First-principles data

1. orthorhombic WTa2HfSi2 (space group No. 42), neutral antisite Hf on the W sublattice (HfW), 36 atoms per supercell, pure elements as reference: hybrid DFT (HSE06) (remark: doubtful: it includes the strain energy of another functional's geometry) E_form -1.11 eV
2. trigonal In2NP (space group No. 156), neutral vacancy on the P sublattice (VP) (site 1 of 2), 32 atoms per supercell, pure elements as reference: TM (remark: doubtful: it includes the strain energy of another functional's geometry) E_form 1.01 eV
3. rhombohedral ordered Rb0.8K0.2H (space group No. 166), neutral K self-interstitial (K_i), 40 atoms per supercell, pure elements as reference: DFT-PBEsol E_form 2.25 eV
4. Mg3Cd3Se4Te2 (space group P3m1), neutral Mg-on-Se antisite (site 2 of 4), 48-atom cell, from the pure elements: PET-OMat-S (machine-learned potential) E_form 4.43 eV
5. orthorhombic Ta2O5 (space group No. 65), neutral interstitial Ti atom (Ti_i), 28 atoms per supercell, pure elements as reference: hybrid DFT (HSE06) (remark: doubtful: it includes the strain energy of another functional's geometry) E_form 0.60 eV
6. Mg5Ta3N8 (space group R-3m), neutral Mg vacancy (site 2 of 3), 32-atom cell, from the pure elements: hybrid DFT (HSE06) (remark: doubtful: it includes the strain energy of another functional's geometry) E_form 2.79 eV
7. tetragonal In4SbSe3 (space group No. 139), neutral antisite Sb on the Se sublattice (SbSe) (site 2 of 2), 32 atoms per supercell, pure elements as reference: PET-MAD-S 1.6 (machine-learned potential) E_form 1.04 eV
8. orthorhombic CuPtLa2Mg4 (space group No. 38), neutral vacancy on the La sublattice (VLa) (next to 10 Mg and 3 Pt), 32 atoms per supercell, pure elements as reference: LAK (remark: doubtful: it includes the strain energy of another functional's geometry) E_form 2.39 eV
9. CoNi3Cu2Al6 (space group Amm2), neutral Ni vacancy (site 3 of 3), 24-atom cell, from the pure elements: DFT-PBEsol E_form 1.25 eV
10. tetragonal ScGe2TaO8 (space group No. 82), neutral vacancy on the Ge sublattice (VGe) (site 2 of 2), 24 atoms per supercell, pure elements as reference: DFT (r2SCAN) E_form 10.95 eV
11. monoclinic Sn3TeSe3 (space group No. 11), neutral vacancy on the Se sublattice (VSe) (4-fold site), 28 atoms per supercell, pure elements as reference: DFT-PBEsol E_form 1.00 eV
12. trigonal Zn4Hg2SeTe5 (space group No. 156), neutral antisite Zn on the Hg sublattice (ZnHg) (next to 3 Se and 1 Te), 48 atoms per supercell, pure elements as reference: DFT-PBEsol E_form -0.65 eV
13. tetragonal PtYCa2Sr (space group No. 123), neutral vacancy on the Ca sublattice (VCa) (site 2 of 2), 30 atoms per supercell, pure elements as reference: hybrid DFT (HSE06) (remark: doubtful: it includes the strain energy of another functional's geometry) E_form 1.25 eV
14. La2Ir3Ga (space group R-3m), neutral Ga-on-Ir antisite, 24-atom cell, from the pure elements: DFT (r2SCAN) E_form 0.60 eV
15. As2OS2 (space group P1), neutral As interstitial, 30-atom cell, from the pure elements: HSE06+D3(BJ) (remark: doubtful: it includes the strain energy of another functional's geometry) E_form 1.97 eV
16. tetragonal Zn2Ni4La (space group No. 139), neutral antisite Ni on the Zn sublattice (NiZn), 28 atoms per supercell, pure elements as reference: hybrid DFT (HSE06) (remark: doubtful: it includes the strain energy of another functional's geometry) E_form 0.62 eV
17. cubic CrMo3 (space group No. 223), neutral antisite Mo on the Cr sublattice (MoCr), 32-atom supercell, Mo-rich conditions: r²SCAN+SOC E_form 0.56 eV
18. tetragonal Al2Ru3Ti (space group No. 123), neutral vacancy on the Ru sublattice (VRu) (next to 8 Al), 24 atoms per supercell, pure elements as reference: MACE-MPA-0 (machine-learned potential) E_form 1.20 eV
19. monoclinic WCl4 (space group No. 12), neutral vacancy on the Cl sublattice (VCl) (site 2 of 3), 40-atom supercell, Cl-rich conditions: DFT (r2SCAN) (remark: doubtful: it includes the strain energy of another functional's geometry) E_form 3.09 eV
20. monoclinic Al5GaAs6 (space group No. 3), neutral As self-interstitial (As_i), 24 atoms per supercell, pure elements as reference: hybrid DFT (HSE06) (remark: doubtful: it includes the strain energy of another functional's geometry) E_form 3.84 eV
21. tetragonal Pd9TaY2 (space group No. 123), neutral interstitial B atom (B_i), 24 atoms per supercell, pure elements as reference: DFT (r2SCAN) E_form 0.38 eV
22. AgCu2Zn3 (space group P4/mmm), neutral Cu vacancy, 24-atom cell, from the pure elements: DFT (LDA) (remark: doubtful: it includes the strain energy of another functional's geometry) E_form 0.84 eV
23. Cd7SnS2Se6 (space group Cm), neutral Cd vacancy (site 6 of 7), 32-atom cell, from the pure elements: SOGGA11 (remark: doubtful: it includes the strain energy of another functional's geometry) E_form 1.60 eV
24. tetragonal PtRh2ScB (space group No. 123), neutral antisite Pt on the Rh sublattice (PtRh), 30 atoms per supercell, pure elements as reference: hybrid DFT (HSE06) (remark: doubtful: it includes the strain energy of another functional's geometry) E_form 0.58 eV
25. NaAu3HfTe4 (space group P-43m), neutral Au vacancy, 36-atom cell, from the pure elements: DFT (r2SCAN) E_form 0.59 eV
26. monoclinic PtZrSi2 (space group No. 11), neutral vacancy on the Pt sublattice (VPt), 32 atoms per supercell, pure elements as reference: DFT (r2SCAN) E_form 3.30 eV
27. orthorhombic Cu2PdSe4 (space group No. 74), neutral antisite Se on the Pd sublattice (SePd), 28 atoms per supercell, pure elements as reference: DFT-PBEsol E_form 1.34 eV
28. monoclinic ZnZr4O2 (space group No. 11), neutral vacancy on the Zr sublattice (VZr) (3-fold site), 28 atoms per supercell, pure elements as reference: hybrid DFT (HSE06) (remark: doubtful: it includes the strain energy of another functional's geometry) E_form 1.05 eV
29. cubic RuTa15 (space group No. 221), neutral vacancy on the Ta sublattice (VTa) (site 1 of 4), 32-atom supercell, Ru-rich conditions: DFT (r2SCAN) (remark: doubtful) E_form 3.64 eV
30. monoclinic Zn2GeSiN4 (space group No. 6), neutral vacancy on the Zn sublattice (VZn) (3-fold site), 32 atoms per supercell, pure elements as reference: r²SCAN+rVV10+SOC E_form 4.56 eV
31. tetragonal Sn3Pd4Sr2As (space group No. 115), neutral antisite Sn on the Pd sublattice (SnPd) (site 1 of 3), 30 atoms per supercell, pure elements as reference: r²SCAN+SOC (remark: doubtful: it includes the strain energy of another functional's geometry) E_form 1.02 eV
32. Ga5BAs6 (space group Cm), neutral Li interstitial, 72-atom cell, from the pure elements: DFT (r2SCAN) (remark: doubtful) E_form 0.11 eV